Simulation summary

According to r2SCAN, MnCo [Imma] has a ρλ along the worst axis of 14.2 ×10⁻¹⁶ Ω m² and a transport spin polarization of 66 %.
According to r2SCAN, LaY3N4 [P2/c, no. 13] has a rigidity modulus of 106 GPa, a modulus of elasticity in tension of 259 GPa, a transverse contraction ratio of 0.22, a mass density of 6.12 g/cm³, a bulk modulus (K) of 157 GPa and a universal anisotropy factor AU of 0.00.